Calculated properties

Sn substituting for Al (site 2 of 2) in InGaAl2O6 (R3) (1 in 8) was studied in vdW-DF-C09, where its computed max. energy gap near EF equals 2.555 eV and its computed ε(lowest unoccupied) − ε(highest occupied) equals 0.000 eV.
A sheet of WReS4 (C2/m) (2 layers) was studied in rev-vdW-DF2, where its energy of cleavage equals 0.4 J m-2.
Measurements on undoped Si3N4 (amorphous) find a band gap of 5.0 eV (298 K). A neutral N vacancy (site 1 of 2) in beta-Si3N4 (P63/m) (28-atom cell) was studied in WC (remark: doubtful), where its computed max. energy gap near EF equals 2.134 eV.
A neutral Sn vacancy in SnSi7 (Amm2) (32-atom cell, Sn-rich) was studied in PET-OMat-S (machine-learned potential), where its E_form equals 2.4 eV.
Within LDA, P substituting for O (next to 1 Ge, 1 Si and 1 Sn) in Sn2SiGeO8 (Immm) (1 in 16) is found to have a net spin magnetic moment per cell of 0.926 μB and a largest local spin magnetic moment μ_spin of 0.302 μB.
Sr2CaReS6 (I4/m) was studied in GGA-PBEsol, where its computed band gap Eg equals 0.0 eV.
Within r²SCAN, a neutral interstitial copper atom in trigonal InGaNAs (P3m1) (36-atom supercell) is found to have a largest displacement of a host atom of 0.142 Å.
Br substituting for Te in Hf3SSe4Te (P3m1) (1 in 4) was studied in vdW-DF-cx (remark: doubtful), where its D(E) averaged from about 0.4 eV below to about 0.4 eV above EF equals 0.164 states/eV per atom.
Within GGA-PBE, orthorhombic VPtNi (Imm2) is found to have a volume of 13 Å³/atom.
A 2D slab of monoclinic Sb2SSeTe (Pm) (N = 2 layers) was studied in HSE06@PBE, where its computed band gap Eg equals 0.7 eV.
The (11-20) surface of MgZnSSe (P3m1) (4.1 Å film) was studied in RPBE, where its computed min. direct gap equals 3.169 eV.
Within HSE, a sheet of BAs (P63/mmc) (3 layers) is found to have an EA of 4.9 eV.
Within PBE+D3(BJ), a 2D slab of monoclinic Mo2SeTe3 (Pm) (N = 2 layers) (remark: doubtful) is found to have a work function Φ of 4.4 eV.
Within rev-vdW-DF2, the (110) surface of HfZr2N3 (I4/mmm) (6.9 Å film) is found to have a computed band gap Eg of 0.0 eV.
tetragonal InGa4As5 (I-4) was studied in GGA-PBEsol, where its min. optical phonon freq. at Γ (imag. as negative) equals 74.46 cm⁻¹.
Within GGA-PBE, tetragonal LiAgSnAs2 (P-4m2) is found to have a D(E) averaged from about 0.4 eV below to about 0.4 eV above EF of 0.166 states/eV per atom.
Within PBE+D3(BJ), a 2D slab of monoclinic CuTe2Cl (P2_1/c) (number of layers: 1) is found to have an average nearest-neighbour interatomic distance of 2.435 Å, a thickness between the outermost atoms of 2.905 Å, a unit-cell parameter a of 5.000 Å and a lattice constant b of 8.033 Å.
rhombohedral Ti2N2ClBr (R3m) was studied in revPBE, where its directional harmonic mean hole mass ⟨1/mh*⟩⁻¹ equals 0.984 m_0.
Within GGA-PBE, the neutral oxygen vacancy (next to 2 Ga and 1 Ge) in alpha-Ga4GeO8 (C2/m) (26-atom supercell) is found to have a computed max. energy gap near EF of 0.921 eV and a computed ε(lowest unoccupied) − ε(highest occupied) of 0.921 eV.
The neutral carbon vacancy (site 1 of 6) in trigonal SnSi5C6 (P3m1) (48-atom simulation cell, with respect to the elemental phases) was studied in GGA-PBEsol, where its E_form equals 3.9 eV.
Neutral mercury on the selenium site in trigonal Hg3Zn2CdS3Se3 (P31m) (36-atom simulation cell, with respect to the elemental phases) was studied in r²SCAN, where its E_form equals 2.8 eV.
the (110) L10 NiPt surface (slab thickness = 7.6 Å) was studied in GGA-PBEsol, where its work function Φ equals 5.4 eV.
Within GGA-PBEsol, the (0001) rhombohedral InCu3O2 surface (R-3m) (slab thickness = 6.5 Å) is found to have a surface energy of 0.1 J m-2.
the (010) orthorhombic BAlN2 surface (Pmn2_1) (slab thickness = 20.2 Å) was studied in LDA, where its EA equals 4.7 eV.